{"formula": "hydroxylated α-phase Al2O3(0001) at 15.3 bridging OH per nm²", "case": "reaction O-Zr(NEtMe)3* + H2O → O-Zr(NEtMe)2(OH)* + HNEtMe (co-reactant's ligand exchange; following O-H* + Zr(NEtMe)4 → O-Zr(NEtMe)3* + HNEtMe; the grafted Zr is bonded to one O and two OH of the surface), cell area 1.37 nm²", "xc": "r²SCAN+rVV10", "remark": "not checked against measurements", "adsorption energy before reaction (negative if bound) [eV]": -0.69, "reaction energy (from the separated reactants to the separated products) [eV]": -0.66, "reaction energy (from the separated reactants to the separated products, at the best site found) [eV]": -0.76, "reaction energy (from the separated reactants to the adsorbed products, before desorption) [eV]": -0.78, "desorption energy of the gaseous product [eV]": 0.13}
{"formula": "gas-phase reaction MoCl5(AsH3) → MoCl5 + AsH3", "xc": "a collision-limit estimate on ωB97M-V//PBE0-D3(BJ)", "remark": "not checked against measurements; at the collision or kT/h limit", "log10 of an upper bound on the high-pressure rate constant in s⁻¹ (300 °C)": 13.1}
{"formula": "TiC", "sg": "Fm-3m", "case": "I bound to the Ti vacancy", "xc": "RPBE on rescaled r²SCAN geometries", "remark": "not checked against measurements; the small cell strains the interstitial, raising its energy; the lone vacancy reconstructs, with host C displaced off the lattice sites", "log10 of the vacancies per host atom needed to trap half of the I (100 °C)": -64.1, "log10 of the vacancies per host atom needed to trap half of the I (400 °C)": -35.0, "log10 of the vacancies per host atom needed to trap half of the I (800 °C)": -21.4}
{"formula": "gaseous SiOCl(OH)", "case": "name: chloro(hydroxo)oxosilicon", "xc": "binary-encounter-Bethe (BEB) theory on G0W0 levels//ωB97X-D3(BJ)", "remark": "not checked against measurements", "electron-impact ionization rate coefficient (Maxwellian electrons, kT = 2 eV) [m³/s]": 1.1e-16, "electron-impact ionization rate coefficient (Maxwellian electrons, kT = 3 eV) [m³/s]": 1.2e-15, "electron-impact ionization rate coefficient (Maxwellian electrons, kT = 5 eV) [m³/s]": 9.3e-15, "electron-impact ionization rate coefficient (Maxwellian electrons, kT = 10 eV) [m³/s]": 5.6e-14}
{"formula": "bare ZnO(10-10) in the wurtzite structure", "case": "ordered monolayer of the sulfonic acid C6H6O3S (R-SO3H → RSO3* + H*, R = phenyl, H* on a surface anion), areal density 2.98 nm⁻², 1-molecule supercell", "xc": "optB88-vdW on rev-vdW-DF2 geometries", "remark": "this kind of calculation missed its lab check; such changes were mostly too negative", "change in work function on coating (the step in the vacuum level, with no band bending) [eV]": -0.74}
{"formula": "amorphous SiO2 on rutile SnO2(101)", "case": "mean line of the regular Si atoms inside the amorphous SiO2 in a stack", "xc": "PBEsol ΔSCF on HSE06 geometries", "remark": "one small model of the interface", "core-level Si 2p binding energy (from the valence band maximum of rutile SnO2, calibrated to one measured line) [eV]": 100.69}
{"formula": "amorphous phase of In-Ga-Zn-O with 1:4:1 cation stoichiometry", "case": "O atom (bonded to 3 Ga at 1.82 to 1.92 Å), defect-free quenched configuration #4", "xc": "LAK on r²SCAN geometries", "remark": "such values missed their lab check; a learned potential made the glass", "quadrupole coupling C_Q of ¹⁷O [MHz]": 4.96}
{"formula": "the first transition state in the aqueous cleavage of the Sn-N bond of SnF3-NHSn(OH)3 (a cluster model of the oxidised surface of a nitride of Sn) by HCl", "case": "3 further explicit waters, etchant at 1 mol/L, its parts already together, a path on which the metal first binds the new group; at this point: Sn-Cl forms", "xc": "B3LYP-D4/C-PCM", "Sn-N distance (bond to the leaving group) [Å]": 2.159, "magnitude of the imaginary frequency [cm-1]": 58, "Sn-Cl distance (forming bond) [Å]": 3.406, "angle between the forming bond and the bond to the leaving group [degrees]": 69}
{"formula": "GaN(10-10) slab with 9.1 HBr per nm² adsorbed on its originally bare surface", "case": "0.99 nm² supercell", "xc": "r²SCAN+rVV10", "remark": "a rebuilt layer, which a real surface needn't reach", "mean Bader charge before the modification (lifted surface N bonded to 3 H of the added atoms) [e]": -1.59, "mean Bader charge after the modification (lifted surface N bonded to 3 H of the added atoms) [e]": -1.10}
{"formula": "Zr on Al's site near the interface of amorphous ZrO2 on amorphous Al2O3", "case": "1.0 Å into the amorphous Al2O3 from interface 1, at a site bonded to 5 O, Fermi level at the VBM of amorphous ZrO2, against hcp Zr and fcc Al", "xc": "HSE06", "remark": "one site in one model; a hybrid's energy for a metal is a doubtful reference; not checked against measurements", "formation energy (charge +1) [eV]": -4.32, "formation energy (charge 0) [eV]": 0.49}
{"formula": "AlN(0001) with 3/4 ML of F (1 ML = one per top-layer Al atom)", "case": "O atom (bonded to H and C, and to Al of the surface; donating an H bond to F) of intact adsorbed MeOH, surface coverage 1.00 nm⁻²", "xc": "r²SCAN on r²SCAN+rVV10 geometries", "remark": "the slab has an unscreened polarization field; a bond of the surface opens", "Bader charge of O (ground state) [e]": -1.37, "Bader charge of O (with the core hole, counting its charge) [e]": -0.85, "adsorbate's gain of Bader electrons with the core hole (which overstates the charge transfer)": 0.16}
{"formula": "bare (110) face of RuAl", "case": "C atom (bonded to H and 2 C, and to Ru of the surface) of intact adsorbed (2,4-dimethylpentadienyl)(ethylcyclopentadienyl)ruthenium, surface coverage 1.00 nm⁻²", "xc": "r²SCAN ΔSCF on r²SCAN+rVV10 geometries", "remark": "not checked against measurements; partly dissociated, with a bond stretched by over 18%", "core-level C 1s binding-energy shift (relative to C bonded to H, 2 C and Ru in gaseous Ru(EtCp)(dmpd), 1.43, 1.43 and 2.18 Å from its heavy neighbours, after adding the adsorbate-free surface's work function) [eV]": -1.11, "initial-state part of the C 1s shift (relative to C bonded to H, 2 C and Ru in gaseous Ru(EtCp)(dmpd), 1.43, 1.43 and 2.18 Å from its heavy neighbours, after adding the adsorbate-free surface's work function) [eV]": 1.27, "final-state (screening) part of the C 1s shift (relative to C bonded to H, 2 C and Ru in gaseous Ru(EtCp)(dmpd), 1.43, 1.43 and 2.18 Å from its heavy neighbours, after adding the adsorbate-free surface's work function) [eV]": -2.38}
{"formula": "Mo interstitial in a-Hf2Si2O5N2", "case": "charge state 0, averaged over cells", "xc": "PBEsol on r²SCAN geometries", "remark": "not checked against measurements; a learned potential made the glass", "barrier to migrate 10 Å from its lowest site [eV]": 2.76}
{"formula": "the aqueous equilibrium [Hf(HPO4)(OH)4(H2O)]²⁻ + H3PO4 ⇌ [Hf(HPO4)(H2PO4)(OH)3(H2O)]²⁻ + H2O", "case": "ligand, in any protonation state: phosphate", "xc": "r²SCAN-D4/SMD//B3LYP-D4 with 12 explicit outer waters", "remark": "not checked against measurements, and ωB97M-V/SMD's mean absolute error on binding constants is 2.5 log units", "log10 of the equilibrium constant at 25 °C": 4.4}
{"formula": "the reaction SiH3CH3* → SiH2CH3* + H* on Si-terminated NbSi2(10-12) precovered with 5.2 I per nm²", "case": "1.53 nm² cell", "xc": "harmonic transition-state theory on optB88-vdW//rev-vdW-DF2", "remark": "the same calculation in rev-vdW-DF2 missed its lab check on clean surfaces' barriers; the surface itself rearranges; the layer rearranges into a higher form than its reference, and a lower one may exist; any barrier to entering the layer is left out", "log10 of the reaction probability per collision from the gas (300 °C, if the layer doesn't block it)": -1.0}
{"formula": "reaction Rh(C2H4)2(Cp)* → Rh(C2H4)2* + (Cp)* on Rh(211) precovered with 1.7 (Cp) per nm²", "case": "supercell area of 1.78 nm²", "xc": "RPBE//rev-vdW-DF2", "remark": "the layer rearranges into a higher form than its reference, and a lower one may exist; an adsorbate's ring lies on the surface, and has nearly left its metal; an adsorbed state may be short-lived; the saddle has no imaginary mode on a rigid slab; the search may have missed a lower arrangement of the layer; the saddle is mainly another motion than the bond's breaking; the reactant is unbound in this method, so this means little; the top lies below the separated reactants or products", "activation barrier from the adsorbed reactant [eV]": -0.18}
{"formula": "amorphous phase of In-Ga-Zn-O with 1:1:2 cation stoichiometry", "case": "O atom (bonded to 1 In, 1 Ga and 1 Zn; 3.62 Å from the defect) at an O vacancy with one H 3.1 Å away (charge -1; as H on metal; the missing O was bonded to 2 Ga and 1 Zn; the metals nearest to the vacant site are In at 1.8 Å, Zn at 2.1 Å, Ga at 2.7 Å, In at 3.0 Å and Ga at 3.1 Å)", "xc": "r²SCAN", "remark": "such values missed their lab check; a learned potential made the glass; it may ionize in a larger cell; metals trap two of the electrons, and in HSE06 such forms are almost never as stable as charge +1", "quadrupole coupling C_Q of ¹⁷O [MHz]": 4.58, "field-gradient asymmetry η": 0.18}
{"formula": "amorphous Ga-Zn oxide (Ga:Zn = 2:1)", "case": "O atom (bonded to 2 Ga and 2 Zn at 1.88 to 2.13 Å) (the lower in coupling of 2 such), defect-free, quenched sample 3", "xc": "r²SCAN with semicore states", "remark": "such values missed their lab check; a learned potential made the glass", "quadrupole coupling C_Q of ¹⁷O [MHz]": -2.62}
{"formula": "attack of aqueous H3PO4 that severs the Zn–O bond of Zn(OH)(H2O)2–OIn(OH)2(H2O) (a molecular model of indium, gallium, zinc or tin oxides such as IGZO or ITO)", "case": "extra explicit waters: 3, etchant: 1 M, path: new group binds to the metal first", "xc": "ωB97M-V/C-PCM//B3LYP-D4", "remark": "this method missed its lab check; the change with temperature is unreliable; a lower path may exist; the metal has fewer neighbors than in many solids, so may react far more easily than its film; the metal may hold too few waters; ωB97M-V's barriers on metals are below measured ones; forms with a further bridge, which can be much lower, were left out", "log10 of the Eyring rate per bond in s⁻¹ (80 °C, 1 mol/L of etchant)": 6.5, "log10 of the Eyring rate per bond in s⁻¹ (160 °C, 1 mol/L of etchant)": 7.6}
{"formula": "short-circuited Mo(110)/wurtzite Al0.67Sc0.33N(0001)/Mo(110) capacitor", "case": "8 cation planes thick, ordered alloy with zigzag chains of the rarer cation, bcc Mo strained to fit the film, single domain, with Ga in place of all the outermost cations at its top interface", "xc": "LDA on r²SCAN+rVV10 geometries", "remark": "not checked against measurements; an interface reacted", "difference between the polarities in the two interfaces' mean electron barrier (polarized up minus down) [eV]": 0.38, "energy difference between the polarities (polarized up minus down) [J/m²]": -0.62}
{"formula": "cubic Y2O3", "sg": "Ia-3", "case": "interstitial O, net spin 1 μB at charge -1 and 0 μB at charge -2", "xc": "r²SCAN + one-dimensional multiphonon theory with HSE06 coupling", "remark": "one charge is never the lowest (negative U); the host also self-traps holes; from an extrapolated curve; near or past the s-wave limit, so it only shows fast capture; depends on where the coupling is taken; such values missed their lab check badly, and real capture can be far faster", "direct multiphonon capture cross-section at 300 K (hole capture at charge -2) [cm²]": 6.7e-13}
{"formula": "Ga vacancy near the Al2SiO5/GaN(0001) interface", "case": "3.5 Å into the GaN from interface 1 (Ga-face (0001) GaN against Al2SiO5), site bonded to 4 N", "xc": "HSE06", "remark": "one site in one model", "net spin moment (charge state 0) [μB]": 3, "shortest distance across the vacancy, N-N (charge state 0) [Å]": 3.41, "largest Hirshfeld spin of one atom, on N (charge state 0) [μB]": 0.77}
{"formula": "elementary step Ru(acac)2(CO)2(ads) → Ru(CH3C(O)CHC(CH2)O)(acac)(CO)2(ads) + H(ads) on CO-precovered Ru(10-15) (5.9 CO/nm²)", "case": "1.69 nm² cell, acac: acetylacetonate", "xc": "harmonic transition-state theory on RPBE//rev-vdW-DF2", "remark": "any barrier to entering the layer is left out; may be too fast, as any rise to the separated fragments isn't counted", "log10 of the reaction probability per collision from the gas (300 °C, if the layer doesn't block it)": -38.2}
{"formula": "parallel bilayer of MgCl2 in AbC CaB stacking", "case": "stacking sequence read from the bottom up, capital letters denote anions", "xc": "rev-vdW-DF2", "remark": "not checked against measurements", "energy relative to AbC AbC stacking [meV per unit cell]": 44.99, "interlayer spacing between the facing atomic planes [Å]": 3.618}
{"formula": "bulkward diffusion of N at Co(0001) (ferromagnetic)", "case": "adsorbed nitrogen at 4.2 atoms per nm² (2 per cell), only the most loosely bound atom leaving the adlayer, from its most favorable surface site to its most favorable site at most 2.15 Å below the surface", "xc": "r²SCAN+rVV10 + harmonic transition-state theory on rescaled rev-vdW-DF2 geometries and vibrations", "remark": "not checked against measurements; a lower route may have been missed", "log10 of the rate constant in s⁻¹ (200 °C)": -5.0, "log10 of the rate constant in s⁻¹ (300 °C)": -1.9, "log10 of the rate constant in s⁻¹ (400 °C)": 0.3}
{"formula": "aqueous cleavage of the Si-O bond of Si(CH=CH2)(CH3)2-OSiH3 (a cluster model of a silylated oxide or low-k film) by HF", "case": "3 additional explicit water molecules, 1 M etchant, associative mechanism", "xc": "ωB97M-V/C-PCM//B3LYP-D4", "remark": "this method missed its lab check", "Gibbs energy barrier at 25 °C (largest rise from the reactants or any minimum reached first) [kJ/mol]": 113.5, "log10 of the Eyring rate per bond in s⁻¹ (25 °C, 1 mol/L of etchant)": -7.1}
{"formula": "a-InGaO (In:Ga = 1:1)", "case": "Ga atom (bonded to 4 O at 1.83 to 1.92 Å) (the higher in coupling of 2 such), defect-free quenched configuration #7", "xc": "LAK on r²SCAN geometries", "remark": "such values missed their lab check; a learned potential made the glass; the sign means little, as η is near 1", "quadrupole coupling C_Q of ⁷¹Ga [MHz]": 17.0}
{"formula": "thermal ALD of Ti5Si3 on Si/Ti-terminated Ti5Si3(0001) from TiCpCl3, then SiH4", "case": "doses: 10 Pa for 2 s then 100 Pa for 10 s, with 5 s purges", "xc": "a mean-field microkinetic model on optB88-vdW//rev-vdW-DF2 (worse than guessing on published processes)", "remark": "this model missed its lab check; the model has no sink for the precursor's carbon, so any that stays limits growth; no growth of Ti5Si3; that may be false, as this functional puts deposition too far uphill; the amount may depend on the film's assumed reach; not yet steady", "net Si growth per cycle (200 °C) [atoms/nm²]": 0.10, "net Ti growth per cycle (200 °C) [atoms/nm²]": 0.011}
{"formula": "fluorinated (-111) facet of m-HfO2 carrying 18.3 F per square nanometre", "case": "etch step HCl(g) → Cl (on 1 Hf) + H (on 1 O), with the surface's Hf-F and Hf-F formed, and O-Hf and Hf-F parted (HCl splitting its H-Cl bond, starting over Hf and O), 1.31 nm² supercell", "xc": "ωB97M-V//r²SCAN+rVV10", "remark": "not checked against measurements; a higher saddle may lie on the way; the saddle covers only a later part of the step; the saddle covers only part of the step; the surface is metastable, as it has a lower form", "reverse barrier [eV]": 0.15}
{"formula": "Mo substituting for Al near the interface of amorphous Al2O3 on single-layer MoS2", "case": "2.9 Å into the amorphous Al2O3 from interface 1, at a site bonded to 4 O, Fermi level at the VBM of monolayer MoS2, against bcc Mo and fcc Al", "xc": "r²SCAN+rVV10", "remark": "one site in one model; not checked against measurements", "formation energy (charge +3) [eV]": 1.84, "formation energy (charge +2) [eV]": 1.75}
{"formula": "TiN(100) surface without adsorbates", "case": "one impact of a neutral 25 eV F atom, incidence angle 0°, b = 1.08 Å from the topmost N and b = 1.12 Å from Ti 0.2 Å below the top, T_slab = 0 K, depth below the uppermost host atom, negative above", "xc": "r²SCAN molecular dynamics", "remark": "one trajectory, not a mean", "kinetic energy of the projectile (at 29.6 fs) [eV]": 0.51, "kinetic energy of the projectile (at 47.2 fs) [eV]": 1.61, "kinetic energy of the projectile (at 118.1 fs) [eV]": 2.76, "kinetic energy of the projectile (at 197.5 fs) [eV]": 2.24, "kinetic energy of the projectile (at 291.1 fs) [eV]": 1.15, "kinetic energy of the projectile (at 399.5 fs) [eV]": 0.29}
{"formula": "cubic BN", "case": "H–vacancy defect pair (H_i–V_B), charge +1, spin 3/2, about C3v symmetry, nucleus: N with 4 B at 1.57 Å, 2.41 Å from the atom with the most spin, mean of 3 alike", "xc": "HSE06", "remark": "a state with opposed spins is lower; not HSE06's ground state", "isotropic ¹⁴N hyperfine coupling a [MHz]": 2.62, "axial ¹⁴N hyperfine coupling b (A∥ = a + 2b) [MHz]": 1.32, "quadrupole coupling eQVzz/h of ¹⁴N [MHz]": 0.48, "field-gradient asymmetry η": 0.12, "net spin on the atom (in its Voronoi cell) [electrons]": 0.060, "net s spin on the atom (in its PAW sphere) [electrons]": 0.004}